According to WC, a nanosheet of TiF3 (-2% biaxial strain in its plane) has a density of states within about 0.2 eV of the Fermi energy of 1.024 states/eV per atom, a spin polarization near EF of 100 % and a highest spin moment of any atom of 0.708 μ_B.
At the PW91 level, Ag2Ba2PSb (P-6m2, no. 187) (on the lattice of Ba2Ag2PAs) (remark: doubtful) shows a density of states within about 0.2 eV of the Fermi energy of 0.106 states/eV per atom.
At the DFT (PBEsol) level, MnFeCo2Ni4 (Pmm2) shows a density of states within about 0.2 eV of the Fermi energy of 0.991 states/eV per atom, a spin polarization near EF of -30.12 % and a highest spin moment of any atom of 3.100 μ_B.
At the revPBE level, WRuIrPt (Pmm2) shows a density of states within about 0.2 eV of the Fermi energy of 0.861 states/eV per atom and a mean Fermi speed of 3.346 10⁵ m/s.
At the DFT (PBEsol) level, NbCrCSi (R3m, no. 160) (-2.4% biaxial strain in the (0001) plane, other dimensions held) shows a density of states within about 0.2 eV of the Fermi energy of 0.925 states/eV per atom, a mean Fermi speed of 2.673 10⁵ m/s, a highest spin moment of any atom of 0.001 μ_B, an energy relative to the unstrained structure of 19.85 meV atom⁻¹ and a ⟨σ∥⟩ (tension positive) of -11.27 GPa.
At the DFT (PBEsol) level, NbTiLaKO6 (F-43m, no. 216) (at 2.5 GPa) shows a density of states within about 0.2 eV of the Fermi energy of 0.206 states/eV per atom.
According to r2SCAN meta-GGA, Rh3MoZr2 (R-3m, no. 166) (+3% biaxial strain in the (0001) plane) has a density of states within about 0.2 eV of the Fermi energy of 0.952 states/eV per atom.
At the DFT (PBEsol) level, FeMnOS (R3m, no. 160) shows a density of states within about 0.2 eV of the Fermi energy of 0.871 states/eV per atom, a mean Fermi speed of 2.681 10⁵ m/s, a spin polarization near EF of -35.06 % and a highest spin moment of any atom of 3.685 μ_B.
At the PBEsol+D3(BJ) level, CuGaAsCl (R3m) (remark: doubtful) shows a density of states within about 0.2 eV of the Fermi energy of 0.439 states/eV per atom.
At the revPBE level, InSn (C2/m, no. 12) (on the lattice of AgIn) shows a density of states within about 0.2 eV of the Fermi energy of 0.467 states/eV per atom.
At the RPBE level, NiTi3Si4 (Pm, no. 6) shows a density of states within about 0.2 eV of the Fermi energy of 0.597 states/eV per atom.
According to DFT-LDA, Pt3S2Se4 (C2/m, no. 12) has a density of states within about 0.2 eV of the Fermi energy of 0.170 states/eV per atom.
According to DFT (PBE), Ba2TiVS6 (P-3m1) (remark: doubtful) has a density of states within about 0.2 eV of the Fermi energy of 0.342 states/eV per atom.
According to r2SCAN meta-GGA, ReW (Cmmm, no. 65) (+2% biaxial strain in the (100) plane, other dimensions held) has a density of states within about 0.2 eV of the Fermi energy of 0.792 states/eV per atom, a mean Fermi speed of 6.998 10⁵ m/s, an energy relative to the unstrained structure of 26.69 meV atom⁻¹ and a ⟨σ∥⟩ (tension positive) of 13.68 GPa.
At the PBE+D3(BJ) level, MoVS4 (P-6m2) (+3% biaxial strain in the (0001) plane) shows a density of states within about 0.2 eV of the Fermi energy of 0.309 states/eV per atom, a spin polarization near EF of -54.96 %, a highest spin moment of any atom of 0.751 μ_B, an energy relative to the unstrained structure of 22.84 meV atom⁻¹ and a ⟨σ∥⟩ (tension positive) of 7.011 GPa.
At the DFT-LDA level, Sn2Ni3Cu2 (Cm, no. 8) shows a density of states within about 0.2 eV of the Fermi energy of 0.623 states/eV per atom.
At the DFT (PBEsol) level, IrWO6 (P4/mmm, no. 123) (-2.4% uniaxial strain along [001]) shows a density of states within about 0.2 eV of the Fermi energy of 0.372 states/eV per atom, an energy relative to the unstrained structure of 16.05 meV atom⁻¹ and a uniaxial tensile stress (negative in compression) of -16.28 GPa.
At the DFT (PBEsol) level, MoNbTaP3 (P3m1, no. 156) (+1% biaxial strain in the (0001) plane) shows a density of states within about 0.2 eV of the Fermi energy of 0.371 states/eV per atom, an energy relative to the unstrained structure of 2.553 meV atom⁻¹ and a ⟨σ∥⟩ (tension positive) of 2.920 GPa.
According to DFT (PBEsol), AlAuSSe (R3m, no. 160) has a density of states within about 0.2 eV of the Fermi energy of 0.200 states/eV per atom and a mean Fermi speed of 4.379 10⁵ m/s.
At the revPBE level, FeCoNi2 (F-43m) shows a density of states within about 0.2 eV of the Fermi energy of 1.129 states/eV per atom, a mean Fermi speed of 2.222 10⁵ m/s, a spin polarization near EF of -71.97 % and a highest spin moment of any atom of 2.806 μ_B.
At the DFT (PBEsol) level, α′-InAg3 shows a density of states within about 0.2 eV of the Fermi energy of 0.290 states/eV per atom and a mean Fermi speed of 12.65 10⁵ m/s.
According to AM05, Ru2HfY (P4/mmm, no. 123) (on the lattice of ScHfRu2) has a density of states within about 0.2 eV of the Fermi energy of 0.347 states/eV per atom and a mean Fermi speed of 7.676 10⁵ m/s.
At the DFT-LDA level, VS2 (P-3m1, no. 164) shows a density of states within about 0.2 eV of the Fermi energy of 0.692 states/eV per atom and a mean Fermi speed of 3.398 10⁵ m/s.
At the WC level, Cu3Au-type Cu3Pt shows a density of states within about 0.2 eV of the Fermi energy of 0.454 states/eV per atom.